Computed values

amorphous oxide of In and Zn in the atomic ratio 1:2, O atom (neighbours In at 2.14 Å (which has 5 O), In at 2.14 Å (6 O), In at 2.16 Å (6 O); 2.52 Å from the defect) at interstitial H (charge -1; as H on metal; nearest metals Zn at 1.6 Å, In at 2.2 Å, Zn at 2.4 Å, In at 3.1 Å and Zn at 3.1 Å) by HSE06 on r²SCAN geometries (remark: such values missed their lab check; a learned potential made the glass; usually not the lowest form at this charge; the sign means little, as η is near 1) -> quadrupole coupling C_Q of ¹⁷O -6.35 MHz, field-gradient asymmetry η 0.99
amorphous oxide of Ga and Zn in the atomic ratio 1:1, O atom (bonded to 1 Ga and 3 Zn; 3.27 Å from the defect) at an O vacancy (charge 0; the missing O was bonded to 2 Ga and 1 Zn; nearest metals Ga at 1.4 Å, Zn at 1.8 Å, Ga at 2.0 Å, Zn at 3.1 Å and Zn at 3.2 Å) by HSE06 on r²SCAN geometries (remark: such values missed their lab check; a learned potential made the glass) -> quadrupole coupling C_Q of ¹⁷O -3.73 MHz
amorphous oxide of In and Ga in the atomic ratio 2:1, O atom (bonded to 2 In and 1 Ga; to 3 In without the defect; 2.10 Å from the defect) at an O vacancy (charge 0; the missing O was bonded to 2 In and 1 Ga; nearest metals In at 1.7 Å, In at 1.9 Å, Ga at 2.0 Å, In at 3.6 Å and In at 3.8 Å) by HSE06 on r²SCAN geometries (remark: such values missed their lab check; a learned potential made the glass) -> quadrupole coupling C_Q of ¹⁷O 3.95 MHz
amorphous In-Ga-Zn oxide (In:Ga:Zn = 1:1:2), O atom (bonded to 2 In and 1 Zn at 1.93 to 2.07 Å), defect-free, quenched sample 7 by HSE06 on r²SCAN geometries (remark: such values missed their lab check; a learned potential made the glass) -> quadrupole coupling C_Q of ¹⁷O 3.88 MHz
amorphous oxide of Ga and Zn in the atomic ratio 2:1, O atom (bonded to 2 Ga and 1 Zn; 3.20 Å from the defect) at interstitial H (charge +1; as a hydroxyl; nearest metals Ga at 2.3 Å, Ga at 2.4 Å, Ga at 2.6 Å, Zn at 2.6 Å and Zn at 3.0 Å) by HSE06 on r²SCAN geometries (remark: such values missed their lab check; a learned potential made the glass) -> quadrupole coupling C_Q of ¹⁷O 5.33 MHz
amorphous oxide of In and Zn in the atomic ratio 2:1, O atom (bonded to 3 In; to 4 In without the defect; 2.74 Å from the defect) at an O vacancy (charge 0; the missing O was bonded to 3 In; nearest metals In at 1.3 Å, In at 1.7 Å, In at 3.4 Å, Zn at 3.5 Å and In at 3.5 Å) by r²SCAN (remark: such values missed their lab check; a learned potential made the glass; the structure isn't a minimum in HSE06; it may ionize in a larger cell; includes a lasting rearrangement of the glass) -> quadrupole coupling C_Q of ¹⁷O 4.93 MHz, field-gradient asymmetry η 0.32
amorphous InGaZnO4 (cooled at 3 K/ps), O atom (of a hydroxyl; neighbours Ga at 1.89 Å (which has 4 O), Zn at 2.03 Å (4 O), Zn at 2.13 Å (5 O); H at 1.018 Å; 1.02 Å from the defect) at interstitial H (charge +1; as a hydroxyl; nearest metals Ga at 2.2 Å, Zn at 2.4 Å, Zn at 2.4 Å, Zn at 2.5 Å and In at 2.7 Å) by r²SCAN (remark: such values missed their lab check; a learned potential made the glass; the sign means little, as η is near 1) -> quadrupole coupling C_Q of ¹⁷O 3.80 MHz, field-gradient asymmetry η 0.92
amorphous InGaZnO_x (In/Ga/Zn molar ratio 2/3/1), O atom (bonded to 1 In, 1 Ga and 1 Zn; 3.98 Å from the defect) at an O vacancy (charge +2; the missing O was bonded to 1 In and 2 Ga; nearest metals Ga at 2.4 Å, In at 2.5 Å, Ga at 3.4 Å, In at 3.4 Å and Ga at 3.4 Å) by LAK on r²SCAN geometries (remark: such values missed their lab check; a learned potential made the glass; includes a lasting rearrangement of the glass) -> quadrupole coupling C_Q of ¹⁷O 5.09 MHz
amorphous In-Ga-Zn oxide (In:Ga:Zn = 3:2:1), O atom (bonded to 1 In, 2 Ga and 1 Zn at 1.89 to 2.13 Å), defect-free, quenched sample 8 by HSE06 on r²SCAN geometries (remark: such values missed their lab check; a learned potential made the glass) -> quadrupole coupling C_Q of ¹⁷O -2.77 MHz
amorphous oxide of Ga and Zn in the atomic ratio 5:1, O atom (of a hydroxyl; neighbours Ga at 1.84 Å (which has 4 O), Zn at 2.08 Å (4 O); H at 0.981 Å; 0.98 Å from the defect) at interstitial H (charge +1; as a hydroxyl; nearest metals Ga at 2.4 Å, Zn at 2.5 Å, Ga at 3.0 Å, Ga at 3.1 Å and Ga at 3.2 Å) by r²SCAN (remark: such values missed their lab check; a learned potential made the glass) -> quadrupole coupling C_Q of ¹⁷O -5.96 MHz, field-gradient asymmetry η 0.65
amorphous oxide of Ga and Zn in the atomic ratio 1:2, O atom (bonded to 2 Ga and 1 Zn; 3.85 Å from the defect) at interstitial H (charge -1; as H on metal; nearest metals Zn at 1.6 Å, Zn at 1.7 Å, Zn at 2.0 Å, Zn at 2.7 Å and Zn at 3.4 Å) by LAK on r²SCAN geometries (remark: such values missed their lab check; a learned potential made the glass; usually not the lowest form at this charge) -> quadrupole coupling C_Q of ¹⁷O 5.36 MHz
amorphous oxide of In and Zn in the atomic ratio 1:5, O atom (bonded to 4 Zn at 1.91 to 2.26 Å), sample 5, generated by quenching, no defect introduced by HSE06 on r²SCAN geometries (remark: such values missed their lab check; a learned potential made the glass) -> quadrupole coupling C_Q of ¹⁷O -2.12 MHz
amorphous In-Ga oxide (In:Ga = 1:1), O atom (bonded to 4 In; to 3 In without the defect; 3.10 Å from the defect) at an O vacancy (charge 0; the missing O was bonded to 2 In and 1 Ga; nearest metals Ga at 1.6 Å, In at 2.0 Å, In at 2.3 Å, In at 3.6 Å and In at 3.7 Å) by LAK on r²SCAN geometries (remark: such values missed their lab check; a learned potential made the glass) -> quadrupole coupling C_Q of ¹⁷O 3.35 MHz
amorphous InGaZnO_x (In/Ga/Zn molar ratio 1/2/1), O atom (bonded to 2 In and 2 Ga; 2.92 Å from the defect) at an O vacancy with one H 2.4 Å away (charge -1; as H on metal; the missing O was bonded to 3 Ga; the metals nearest to the vacant site are Ga at 1.4 Å, Zn at 2.0 Å, Ga at 2.3 Å, Zn at 3.0 Å and Ga at 3.2 Å) by LAK on r²SCAN geometries (remark: such values missed their lab check; a learned potential made the glass; metals trap two of the electrons, and in HSE06 such forms are almost never as stable as charge +1) -> quadrupole coupling C_Q of ¹⁷O 2.17 MHz
amorphous oxide of In and Ga in the atomic ratio 1:5, O atom (bonded to 3 Ga; 3.67 Å from the defect) at an O vacancy (charge +2; the missing O was bonded to 3 Ga; nearest metals Ga at 2.0 Å, Ga at 2.0 Å, Ga at 2.3 Å, Ga at 2.8 Å and Ga at 3.0 Å) by r²SCAN (remark: such values missed their lab check; a learned potential made the glass) -> quadrupole coupling C_Q of ¹⁷O 4.99 MHz, field-gradient asymmetry η 0.09
glassy Ga2O3, O atom (bonded to 3 Ga at 1.85 Å), sample 6, generated by quenching, no defect introduced by r²SCAN (remark: such values missed their lab check; a learned potential made the glass) -> quadrupole coupling C_Q of ¹⁷O 5.60 MHz, field-gradient asymmetry η 0.36